Calculated properties

## Ir(100): cyclo[CCCH2CH2CCCH2CH]* → cyclo[CCCH2CH2CCCHCH]* + H*
r²SCAN+rVV10//rev-vdW-DF2 results
remark: the same calculation in rev-vdW-DF2 missed its lab check
activation energy from the adsorbed reactant: 1.06 eV

## reaction Al(CH3)2(Cp)* → Al(CH3)(Cp)* + CH3* on Al-terminated D023-ZrAl3(110)
r²SCAN+rVV10//rev-vdW-DF2 results
remark: the same calculation in rev-vdW-DF2 missed its lab check; the saddle has no imaginary mode on a rigid slab; the top lies below the separated reactants or products
activation energy from the adsorbed reactant: 0.02 eV
transition-state energy referenced to the vapor-phase reactant: -1.57 eV

## splitting of surface-bound BF into adsorbed boron and fluorine atoms on Pt(111)
rev-vdW-DF2 results
remark: this method missed its lab check
activation energy from the adsorbed reactant: 3.05 eV

## cleavage of CH3C(CH)CH* into CH3C(C)CH* and H* on the Al/Cu-terminated (101) surface of θ-phase CuAl2
r²SCAN+rVV10//rev-vdW-DF2 results
remark: the same calculation in rev-vdW-DF2 missed its lab check; the surface itself rearranges
activation energy from the adsorbed reactant: 1.18 eV

## elementary step SiH2F* → SiHF* + H* at the Co/Si-terminated (110) surface of CoSi2
RPBE//rev-vdW-DF2 results
remark: the top lies below the separated reactants or products
activation energy from the adsorbed reactant: 0.12 eV

## elementary step Hf(NH3)F3* → Hf(NH2)F3* + H* at the Hf/N-terminated (100) surface of HfN
rev-vdW-DF2 results
remark: this method missed its lab check; the barrier may be too low, as DFT didn't follow the whole path
activation energy from the adsorbed reactant: 0.11 eV

## CCHCHCHC* dissociation to CCHCHCC* and H* on the Al/Co-terminated CoAl(110) surface at a preadsorbed Al coverage of 13.2 nm⁻², in-plane cell area 0.91 nm²
rev-vdW-DF2 results
remark: this method missed its lab check on clean surfaces' barriers; the surface itself rearranges
activation energy from the adsorbed reactant: 1.38 eV
activation barrier for the back reaction starting from separately adsorbed products: 1.02 eV
ETS(covered) − ETS(clean), both relative to the gas phase: 0.79 eV

## surface reaction CH2CO_ads → CH2_ads + CO_ads over Rh(100)
optB88-vdW//rev-vdW-DF2 results
remark: the same calculation in rev-vdW-DF2 missed its lab check
activation energy from the adsorbed reactant: 0.67 eV
transition-state energy referenced to the vapor-phase reactant: -1.53 eV

## surface reaction SiH3CH3* → SiH2CH3* + H* over IrSi(011), Si-terminated, axes b < a < c, with a preadsorbed F density of 5.1 per nm², in-plane cell area 1.57 nm²
rev-vdW-DF2 results
remark: this method missed its lab check on clean surfaces' barriers; it may split as it lands
activation energy from the adsorbed reactant: 0.09 eV

## reaction CH3CH2OH* → CH2CH2OH* + H* on Ru(0001) precovered with 1.3 COD per nm², 1.59 nm² cell, cod: 1,5-cyclooctadiene
r²SCAN+rVV10//rev-vdW-DF2 results
remark: the same calculation in rev-vdW-DF2 missed its lab check on clean surfaces' barriers
activation energy from the adsorbed reactant: 0.63 eV
activation barrier for the back reaction starting from separately adsorbed products: 0.93 eV

## reaction Ni(CH2CHCH2)(Cp)* → Ni(CH2CHCH2)* + (Cp)* on Si-terminated NiSi2(111) precovered with 2.6 N(CH3)2 per nm², in-plane cell area 1.15 nm²
optB88-vdW//rev-vdW-DF2 results
remark: the same calculation in rev-vdW-DF2 missed its lab check on clean surfaces' barriers
activation energy from the adsorbed reactant: 0.57 eV
transition-state energy referenced to the vapor-phase reactant: -0.92 eV

## reaction Ni(dmap)2* → Ni(CH3N(CH3)CH2C(CH3)O)(dmap)* + H* on Al-terminated NiAl(100), dmap: 1-dimethylamino-2-propoxide
RPBE//rev-vdW-DF2 results
remark: a bond is so stretched that an adsorbate may be little more than its pieces; the barrier may be too low, as DFT didn't follow the whole path
activation energy from the adsorbed reactant: 1.29 eV

## reaction Ta(CH3)3Cl2* → Ta(CH3)3Cl* + Cl* on Si-terminated TaSi2(10-12) precovered with 6.5 CH3 per nm², in-plane cell area 1.53 nm²
RPBE//rev-vdW-DF2 results
remark: the surface itself rearranges; the saddle has no imaginary mode on a rigid slab; the layer rearranges into a higher form than its reference, and a lower one may exist; the reactant is unbound in this method, so this means little
activation energy from the adsorbed reactant: 4.12 eV

## surface step SiHOC(CH3)(CHC(CH3)(O))* → H* + SiOC(CH3)(CHC(CH3)(O))* on Sc/Si-terminated ScSi (010) (cell setting c < a < b)
rev-vdW-DF2 results
remark: this method missed its lab check; the barrier may be too low, as DFT didn't follow the whole path
activation energy from the adsorbed reactant: 0.80 eV

## surface reaction Mo(NH3)(CO)6(ads) → Mo(CO)6(ads) + NH3(ads) on Mo/N-terminated β-Mo2N(001)
optB88-vdW//rev-vdW-DF2 results
remark: the same calculation in rev-vdW-DF2 missed its lab check; only an estimate, as no saddle converged
activation energy from the adsorbed reactant: 0.60 eV

## the reaction CHCCHCC* → CHCCCC* + H* on Al/Ru-terminated RuAl(110)
rev-vdW-DF2 results
remark: this method missed its lab check
activation energy from the adsorbed reactant: 1.46 eV

## the reaction SiBrCl* → SiCl* + Br* on Mo/Si-terminated tetragonal MoSi2(110)
r²SCAN+rVV10//rev-vdW-DF2 results
remark: the same calculation in rev-vdW-DF2 missed its lab check
activation energy from the adsorbed reactant: 0.09 eV

## reaction Ti(CH3)CpCl2* → TiCpCl2* + CH3* on Al-terminated Al3Ti(110)
RPBE//rev-vdW-DF2 results
activation energy from the adsorbed reactant: 0.58 eV

## reaction NiCp(NO)* → Ni(cyclo[CCHCHCHCH])(NO)* + H* on Al-terminated Ni2Al3(10-11)
r²SCAN+rVV10//rev-vdW-DF2 results
remark: the same calculation in rev-vdW-DF2 missed its lab check; it probably has a faster way to split; only an estimate, as no saddle converged; further bonds break past the saddle
activation energy from the adsorbed reactant: 0.49 eV
transition-state energy referenced to the vapor-phase reactant: -3.12 eV

## reaction Ti(N(CH3)2)3Cp(NH)* → Ti(HN(CH3)2)(N(CH3)2)2CpN* on N/Ti-terminated TiN(100)
rev-vdW-DF2 results
remark: this method missed its lab check; only an estimate, as no saddle converged; further bonds break past the saddle
activation energy from the adsorbed reactant: 1.07 eV

## the reaction SiCl3CH3* → SiCl2CH3* + Cl* on Si-terminated Mo5Si3(110)
r²SCAN+rVV10//rev-vdW-DF2 results
remark: the same calculation in rev-vdW-DF2 missed its lab check
activation energy from the adsorbed reactant: 0.70 eV
transition-state energy referenced to the vapor-phase reactant: 0.26 eV

## splitting of surface-bound Si3H8 into adsorbed SiH3SiHSiH3 and one hydrogen adatom on the silicon-terminated (10-12) face of NbSi2 precovered with 5.2 iodine atoms per square nanometer, in-plane cell area 1.53 nm²
rev-vdW-DF2 results
remark: this method missed its lab check on clean surfaces' barriers; an adsorbed state may be short-lived; the layer rearranges into a higher form than its reference, and a lower one may exist
activation energy from the adsorbed reactant: 0.39 eV

## reaction CoCp(CO)2* → Co(cyclo[CCHCHCHCH])(CO)2* + H* on Co/Si-terminated CoSi(100) precovered with 14.1 Si per nm², in-plane cell area 1.56 nm²
rev-vdW-DF2 results
remark: this method missed its lab check on clean surfaces' barriers; the surface itself rearranges; the barrier may be too high, as the path starts above the reactants' lowest state
activation energy from the adsorbed reactant: 1.39 eV

## Al(C2H5)2I* → Al(C2H5)2* + I* on η2-CuAl(001) (Al/Cu-terminated, axis convention b < c < a)
rev-vdW-DF2 results
remark: this method missed its lab check; the saddle has no imaginary mode on a rigid slab
activation energy from the adsorbed reactant: 0.39 eV
transition-state energy referenced to the vapor-phase reactant: -1.51 eV